Calculated properties

A-lanthanum(III) oxide, vacancy–zirconium defect pair (VO–ZrLa), charge 0, spin 1/2, on the O site with 4 La at a mean 2.39 Å, about Cs symmetry, nucleus: O with 1 Zr at 2.06 Å and 3 La at 2.37 to 2.46 Å, 2.06 Å from the atom with the most spin, mean of 2 alike by r²SCAN on HSE06 geometries (remark: this charge is never the stable one; the sign means little, as η is near 1) → ¹⁷O NQCC -0.67 MHz
bare Cu(111), surface Cu atom (bonded to 9 Cu, and to Cl of the adsorbate; level with the adsorbate-free surface's top heavy atom; one of 3 alike) beside the adsorbed product of the step BCl3 → BCl2* + Cl*, coverage 1.14 per nm² by r²SCAN+rVV10 (remark: the product may have lower forms) → shortest Cu-Cu bond distance 2.45 Å, d_max(Cu–Cu) 2.62 Å, copper–chlorine bond distance to the adsorbate 2.35 Å
monoclinic HfO2(010) film contacted on both sides by W(110), W atom (bonded to 10 W at 2.64 to 3.15 Å and 1 Hf at 3.18 Å; 3.8 Å from the defect's centre; in the electrode's outer plane) at C on O's site (1.4 Å outside the electrode's outer plane) in a stack by r2SCAN (remark: one small model of the interface; atoms move off their sites) → topological (Bader) charge of W in the ground state -0.29 e
Ta interstitial in a-Al2O3, mean over cells' lowest sites by PBEsol on r²SCAN geometries (remark: not checked against measurements; a learned potential made the glass) → charge-state transition level (4+/3+) referenced to the VBM 1.64 eV, charge-state transition level (3+/2+) referenced to the VBM 2.23 eV
AlN(10-10), with one NH2 on each top Al and one H on each top N, band of the Al-N stretch of NH2 bonded to Al and Hf (one mode per cell) at the reacting site before the step N-H* + N-Hf(NH2)3* → (N)2Hf(NH2)2* + NH3 (earlier: HfCl4 binds at N-H and loses Cl as HCl, then NH3 replaces the grafted group's Cl with NH2, releasing HCl (three times)), 0.9 nm² cell by rev-vdW-DF2 (remark: not checked against measurements) → IR intensity per cell with the field normal to the surface 0.2 km/mol
an O vacancy holding one H in amorphous In-Ti oxide (In:Ti = 5:1), mean over sites by HSE06 + transition-state theory with r²SCAN prefactors (remark: a learned potential made the glass; not checked against measurements; in r2SCAN it would probably ionise first at some sites) → log10 rate constant (s⁻¹) at 100 °C for M–H → M′–H transfer over the lowest barrier, q = +1 -5.4, log10 rate constant (s⁻¹) at 250 °C for M–H → M′–H transfer over the lowest barrier, q = +1 -0.1, log10 rate constant (s⁻¹) at 400 °C for M–H → M′–H transfer over the lowest barrier, q = +1 2.9
α-cristobalite SiO2(101) surface with 4.9 single silanol groups per nm², band of the O-H stretch of OH bonded to Hf (the higher in wavenumber of 2 such; one mode per cell) at the reacting site before the step O-HfCl(OH)2* + H2O → O-Hf(OH)3* + HCl (earlier: HfCl4 binds at O-H and loses Cl as HCl, then H2O replaces the grafted group's Cl with OH, releasing HCl (twice)), 1.6 nm² cell by PBEsol (remark: not checked against measurements) → IR intensity per cell with the field normal to the surface 7.4 km/mol
a-GaZnO (Ga:Zn = 1:2), O atom (bonded to 1 Ga and 2 Zn at 1.81 to 1.98 Å) (the higher in coupling of 2 such), defect-free, quenched sample 4 by r²SCAN with semicore states (remark: such values missed their lab check; a learned potential made the glass) → ¹⁷O NMR quadrupolar coupling parameter C_Q 5.18 MHz
pair of neutral La and Re atoms in vacuum, lowest electronic state found, head-on collision, by centre-of-mass energy by scalar-relativistic CCSD(T) (remark: not checked against measurements; lacks spin-orbit coupling, which matters here; less sure, as one determinant describes the pair poorly) → r_min at 300 eV 1.011 Å
purple gold (AuAl2) (Fm-3m), substitutional osmium on the aluminum site (OsAl), rich limits set by the pure elements or spontaneous vacancies, ignoring other compounds by PBEsol on r²SCAN geometries (remark: not checked against measurements) → solution energy of Os under Au-rich conditions, relative to bulk Os 2.40 eV, solution energy of Os under Al-rich conditions, relative to bulk Os 3.08 eV
diamond (carbon), hydrogen–germanium defect pair (H(i)–Ge(C)), charge +1, C1 symmetry, local vibrational mode: the highest of 2, an asymmetric C-H-C stretch by r2SCAN (remark: rough, as the stretch pulls hard on its neighbours) → harmonic vibrational frequency 3141 cm⁻¹, harmonic frequency calculated in the 96-atom host supercell with one k-point 3121 cm⁻¹, harmonic vibrational frequency of the deuterated defect (H → D) 2251 cm⁻¹
HfZrO4 (Pc), N on O's site next to Sr on Hf's site, polar orthorhombic phase, Hf and Zr in alternate (001) planes, charge +2, spin 1/2, on the O site with 2 Hf and 1 Zr at a mean 2.11 Å, about C1 symmetry, nucleus: Hf with 7 O at 2.01 to 2.35 Å and 1 N at 2.65 Å, 2.65 Å from the atom with the most spin by HSE06 (remark: the isotropic part lacks core polarization) → smallest-magnitude principal value of the ¹⁷⁷Hf hyperfine tensor 2.19 MHz, principal component of A(¹⁷⁷Hf) with the second-largest magnitude 2.98 MHz, principal component of A(¹⁷⁷Hf) with the largest absolute value 4.47 MHz
(Bi, H) co-doped rutile TiO2 (1 Ti-site Bi and 1 interstitial H in 16 f.u.), lowest arrangement found, stress-free, space group P1, the ideal rutile cell's axes a ≤ b, single domain at 0 K and fixed strain by PBEsol (remark: the same calculation in r2SCAN+rVV10 missed its lab check; the rutile cell can't hold a distortion that may lower it; functionals disagree on how polar it is; the cell is polar, so this may be a frozen ferroelectric's response; undoped rutile TiO2 comes out much too soft) → εr along c between E = −1 and +1 MV/cm 355, polarization change ΔP from 0 to 1 MV/cm along the stiffer of the ±c directions 22.75 μC/cm², energy-storage density W at E = 1 MV/cm (E ∥ c, stiffer polarity) 8.17 J/cm³, P(1 MV/cm) − P(0) along c in the softer sense 39.99 μC/cm², stored energy density W at E = 1 MV/cm (E ∥ c, softer sense) 14.17 J/cm³
GaSb (F-43m) with Cd replacing 3.12% of the Ga atoms (5.5×10²⁰ cm⁻³), periodic array of neutral dopants, at the undoped r2SCAN+rVV10 lattice, no spin-orbit coupling by LAK on r²SCAN geometries (remark: not checked against measurements) → Fermi energy below the valence band edge for jellium doping of the pure host to the same hole density 0.254 eV
interstitial O near the interface of amorphous HfO2 on amorphous SiO2, 5.3 Å into the amorphous HfO2 from interface 1, bonded to 2 O at charge +2, bonded to 3 Hf at charge -2 by HSE06 (remark: one site in one model) → spin-only total magnetic moment of the supercell, charge state -1 1 μ_B, O–Hf bond length, the shortest bond of the O atom, in charge state -1 2.103 Å, IAO charge on the oxygen atom (q = -1) -0.61 e, peak single-atom spin from Hirshfeld population analysis, on O, in the -1 charge state 0.49 μ_B
clean Si(001)-2×1, with its top layer of As, reaction Bi (adatom) + As (top layer) → Bi (top layer) + As (adatom) (incorporation of an adatom), 2.36 nm² cell by RPBE//r²SCAN+rVV10 (remark: not checked against measurements) → reaction energy for incorporation (negative = exothermic) 0.57 eV
initially clean TiN(100) with 5.6/nm² of its N exchanged for O, recoil ejection of Ti from the surface, kick along the outward normal to the Ti atom, which has 3 Ti-N and 2 Ti-O bonds to the surface and lies 0.27 Å below the highest atom, 0.71 nm² cell at 0 K, one trajectory after a recoil of 7.839 eV by r²SCAN molecular dynamics → normal component of the Ti kinetic energy after 109.36 fs 0.82 eV, normal component of the Ti kinetic energy after 137.43 fs 0.62 eV, normal component of the Ti kinetic energy after 171.11 fs 0.50 eV
gallium(III) nitride (GaN) (F-43m) by r2SCAN → Bader atomic charge on Ga, site with 4 N neighbours 1.61 e, Bader atomic charge on N, site with 4 Ga neighbours -1.61 e
In-Ga-Zn oxide (amorphous, 3:1:2 metal atomic ratio), O atom (neighbours Zn at 1.95 Å (which has 4 O), In at 2.10 Å (5 O), In at 2.17 Å (5 O), Zn at 2.21 Å (5 O)), defect-free, quenched sample 6, 1 eV broadening, energy scale calibrated to ZnO's measured peak by r²SCAN with half a core hole (remark: not checked against measurements; a learned potential made the glass) → O K-edge absorption cross section at the 1st of 2 peaks 1.30 Mb, σ_abs at O K-edge peak 2 of 2 0.50 Mb
heavily calcium-doped GaAs (F-43m, 1.4×10²¹ dopant atoms/cm³ on 6.25% of the gallium sites), periodic array of neutral dopants, at the undoped r2SCAN lattice, no spin-orbit coupling by HSE06 on r²SCAN geometries (remark: not checked against measurements) → energy of the L valley above the CBM (undoped) 0.414 eV, doping-induced change in the conduction valley offset EL − Ec -0.041 eV
reactant complex of the gas-phase silylation Sc(N(CH3)2)3 + Si2H6 → Sc(N(CH3)2)2(SiH3) + SiH3N(CH3)2, singlet by ωB97X-D3(BJ) → distance between the Si and N atoms that become bonded in the reaction 3.23 Å, MBO of the Si–N bond that forms in the reaction 0.04
a-GaZnO (Ga:Zn = 5:1), Zn atom (bonded to 4 O; 2.95 Å from the defect) at interstitial H (charge -1; as a hydroxyl; nearest metals Ga at 2.3 Å, Ga at 2.3 Å, Zn at 3.0 Å, Ga at 3.0 Å and Ga at 3.1 Å) by r2SCAN (remark: not checked against measurements; a learned potential made the glass; the structure isn't a minimum in HSE06; metals trap two of the electrons; without the cell's charged background, about 0.2 eV higher per unit of positive charge; with the core hole its sign may differ) → initial-state Zn 1s core-level shift (CLS) from the mean Zn binding energy in the defect-free film -0.36 eV, change in the atom's initial-state Zn 1s binding energy on introducing the defect -0.05 eV
rhodium aluminide (RhAl) (Pm-3m), gallium diffusion by exchange with a vacancy, on Rh's site, paired with a vacancy of Rh by RPBE on r²SCAN geometries (remark: not checked against measurements) → binding energy of the solute–vacancy pair (positive values mean binding) 0.16 eV
β-Ga2O3 (C2/m), Li on Ga's site next to S on O's site, charge 0, on the Ga site with 4 O at 1.84 to 1.87 Å and the O site with 3 Ga at 1.84 to 1.94 Å by r2SCAN → q_Bader(O) for one atom 1.3 Å from the defect center -1.16 e, q_Bader(O) for one atom 2.0 Å from the defect center -1.32 e, q_Bader(O) for one atom 2.1 Å from the defect center -1.31 e, q_Bader(Ga) for one atom 2.9 Å from the defect center 1.91 e, q_Bader(Ga) for one atom 3.0 Å from the defect center 1.91 e, q_Bader(Ga) for one atom 3.3 Å from the defect center 1.90 e
Si(100)-(2×1), with one H on each dimer atom, band of the bend of SiH bonded to three Si (8 modes per cell) at the reacting site before the step Si-H* + RuCp2 → Si-Ru(C5H5)* + CpH, 1.2 nm² cell by PBEsol (remark: not checked against measurements) → IR intensity per cell with the field normal to the surface 0.6 km/mol
edge-site Si(OH)F-Si bond of a Si10 cluster model of H-terminated Si(100), oxidized in water by a H2O2 + HF mixture, 3 further explicit waters, etchant at 1 mol/L, its parts already together, multistep oxidation by r²SCAN-D4/SMD//B3LYP-D4 (remark: this method missed its lab check) → ΔG(separated reactants → reactant complex) at 25 °C 16.4 kJ mol⁻¹, ΔG_TS1 referenced to the separate reactants (Si–O bond making and H transfer, T = 25 °C) 45.0 kJ mol⁻¹, ΔGIM relative to the sum of the isolated reactants (adduct intermediate, T = 25 °C) 34.7 kJ mol⁻¹, free energy of the second transition state (Si–O bond forming, Si–Si and O–O bonds breaking, hydrogen transfer) with respect to the isolated reactants at 25 °C 28.6 kJ mol⁻¹, Gibbs energy ΔG of the post-reactive complex relative to the reactants at infinite separation (25 °C) -501.3 kJ mol⁻¹
p(2×2) asymmetric-dimer phase of clean Si0.5Ge0.5(100), surface Ge atom (bonded to 2 Si and Ge, and to Si of the adsorbate; 0.4 Å below the adsorbate-free surface's top heavy atom) beside reacted Si2H6 (split into SiH3 (on Si) and SiH3 (on Ge)), coverage 0.82 per nm² by r²SCAN+rVV10 (remark: one random arrangement of the alloy; other products may be lower) → d_min(Ge–Si) 2.42 Å, length of the longest germanium–silicon bond 2.46 Å, bond length d(Ge-Ge) 2.46 Å, germanium–silicon bond distance to the adsorbate 2.37 Å
TaSi2 (P6222), C trapped at a vacancy of Si, C next to 5 Si and 5 Ta, including the vacancy's formation, C taken from CH4 with release of H2, removed Si referred to the pure element by r²SCAN+rVV10 on rescaled r²SCAN geometries (remark: not checked against measurements) → E_sol (no ZPE) 4.67 eV, impurity solution energy after r2SCAN zero-point correction 4.04 eV
bare, unpassivated (-111) surface of the monoclinic polymorph of ZrO2, surface Zr atom (bonded to 6 O, and to Cl of the adsorbate; 1.4 Å below the adsorbate-free surface's top heavy atom; one of 3 alike) beside intact adsorbed Si2Cl6, coverage 0.75 per nm² by PBEsol ΔSCF on r²SCAN+rVV10 geometries (remark: its lab check passed, but had no case like this; its calibration, in a metal, may not carry over; at best metastable, as a reacted form is lower; less sure for a transition metal in a compound) → EB(Zr 3d5/2) (adsorbate-free surface E_vac = 0, calibrated to one experimental line) 186.48 eV
non-polar orthorhombic (Pbcn) HfO2 with La on 12.5% of the cation sites and compensating vacancies on 3.12% of the O sites, with the dopants clustered on neighbouring sites, stress-free, Hf28La4O62 cell by HSE06 on r²SCAN+rVV10 geometries (remark: not checked against measurements; the polar phase is strongly distorted) → highest occupied state relative to that of the ferroelectric Pca2_1 phase (anion alignment) -0.16 eV, lowest unoccupied level relative to that of the polar Pca21 phase, aligned at the anions -0.92 eV
MgF2 (110) surface, ligand transfer F* + SiCl3(CH3) → Cl* + SiFCl2(CH3), which hands Cl to a top Mg atom (originally bonded to 5 F), 1.58 nm² cell by RPBE//r²SCAN+rVV10 (remark: not checked against measurements) → energy of the most strongly bound state found relative to the separated reactants -0.08 eV
thermal Ru ALD (precursor: Ru(DMPD)2, reactant gas: NH3, substrate: Ru(10-15)), doses: 10 Pa for 2 s then 100 Pa for 10 s, with 5 s purges, dmpd: 2,4-dimethylpentadienyl by a mean-field microkinetic model on rev-vdW-DF2 (worse than guessing on published processes) (remark: this model missed its lab check; every site acts as a step edge in the model; the precursor already loosens a ligand as it lands; the model has no sink for the precursor's carbon, so any that stays limits growth; no growth of Ru, with solid C favoured; that may be false, as this functional puts deposition too far uphill) → net per-cycle Ru growth at 100 °C 0.00 atoms/nm², net per-cycle Ru growth at 200 °C 0.00 atoms/nm², net per-cycle Ru growth at 300 °C 0.00 atoms/nm², net per-cycle Ru growth at 400 °C 0.0077 atoms/nm²